Computed values

At the r2SCAN+U level, ScV2O6 [Cm] shows an elastic constant C11 of 71.7 GPa, an elastic constant C12 of 9.5 GPa, an elastic constant C13 of 35.3 GPa, an elastic constant C22 of 157 GPa, an elastic constant C23 of 71.2 GPa and an elastic constant C33 of 112 GPa. According to r2SCAN meta-GGA, TiNb8 [I4/mmm] has an elastic constant C11 of 243 GPa, an elastic constant C12 of 132 GPa, an elastic constant C13 of 126 GPa, an elastic constant C33 of 247 GPa, an elastic constant C44 of 14.2 GPa and an elastic constant C66 of 16.9 GPa. According to r2SCAN meta-GGA, BaSr8Ca4 [I4/m] has an elastic constant C16 of -4.1 GPa. According to r2SCAN meta-GGA, ScAl2Si2 [P-3m1] has an elastic constant C11 of 149 GPa, an elastic constant C12 of 66.1 GPa, an elastic constant C13 of 54.3 GPa, an elastic constant C33 of 138 GPa, an elastic constant C44 of 58.3 GPa and an elastic constant C14 of 13.0 GPa. At the r2SCAN meta-GGA level, Sc2S3 [C2/m] shows an elastic constant C44 of 41.4 GPa, an elastic constant C55 of 42.0 GPa, an elastic constant C66 of 45.0 GPa, an elastic constant C15 of -3.9 GPa, an elastic constant C25 of 6.2 GPa and an elastic constant C35 of 0.6 GPa. At the r2SCAN meta-GGA level, magnesium pyrovanadate (Mg2V2O7) [C2/c] shows an elastic constant C46 of -8.6 GPa. At the r2SCAN meta-GGA level, Ca2Pt2GaSn3 [Cm] shows an elastic constant C11 of 99.2 GPa, an elastic constant C12 of 46.7 GPa, an elastic constant C13 of 32.3 GPa, an elastic constant C22 of 147 GPa, an elastic constant C23 of 87.1 GPa and an elastic constant C33 of 105 GPa. According to r2SCAN meta-GGA, YAgZn [C2/m] has an elastic constant C44 of 20.5 GPa, an elastic constant C55 of 20.0 GPa, an elastic constant C66 of 21.4 GPa, an elastic constant C15 of 1.5 GPa, an elastic constant C25 of 8.5 GPa and an elastic constant C35 of 3.8 GPa. According to r2SCAN+U, BaCo(SeO3)2 [C2/c] has an elastic constant C11 of 54.2 GPa, an elastic constant C12 of 31.7 GPa, an elastic constant C13 of 32.8 GPa, an elastic constant C22 of 105 GPa, an elastic constant C23 of 51.4 GPa and an elastic constant C33 of 102 GPa. According to r2SCAN meta-GGA, Sr2MgUO6 [P21/c] has an elastic constant C11 of 204 GPa, an elastic constant C12 of 80.8 GPa, an elastic constant C13 of 92.2 GPa, an elastic constant C22 of 185 GPa, an elastic constant C23 of 81.1 GPa and an elastic constant C33 of 189 GPa. At the r2SCAN meta-GGA level, indium antimonate (InSbO4) [P2_1/c] shows an elastic constant C11 of 272 GPa, an elastic constant C12 of 149 GPa, an elastic constant C13 of 141 GPa, an elastic constant C22 of 239 GPa, an elastic constant C23 of 152 GPa and an elastic constant C33 of 357 GPa. According to r2SCAN meta-GGA, Nb2Cu [P4/nmm] has an elastic constant C11 of 235 GPa, an elastic constant C12 of 156 GPa, an elastic constant C13 of 128 GPa, an elastic constant C33 of 278 GPa, an elastic constant C44 of 25.4 GPa and an elastic constant C66 of 50.3 GPa. According to r2SCAN meta-GGA, strontium tungsten oxide (SrWO4) [P2_1/c] has an elastic constant C11 of 103 GPa, an elastic constant C12 of 18.6 GPa, an elastic constant C13 of 26.6 GPa, an elastic constant C22 of 112 GPa, an elastic constant C23 of 39.2 GPa and an elastic constant C33 of 109 GPa. According to r2SCAN meta-GGA, Sr2SiS4 [P21/m] has an elastic constant C44 of 18.7 GPa, an elastic constant C55 of 27.9 GPa, an elastic constant C66 of 10.4 GPa, an elastic constant C15 of -16.1 GPa, an elastic constant C25 of 1.3 GPa and an elastic constant C35 of 1.4 GPa. At the r2SCAN meta-GGA level, Mg2(SO3)(SO4) [P-1] shows an elastic constant C44 of 49.1 GPa, an elastic constant C55 of 41.3 GPa, an elastic constant C66 of 32.2 GPa, an elastic constant C14 of -10.1 GPa, an elastic constant C15 of 7.9 GPa and an elastic constant C16 of -21.3 GPa. According to r2SCAN+rVV10, LiBaAs [P-6m2] has an elastic constant C11 of 80.5 GPa, an elastic constant C12 of 21.7 GPa, an elastic constant C13 of 13.5 GPa, an elastic constant C33 of 85.2 GPa and an elastic constant C44 of 19.1 GPa.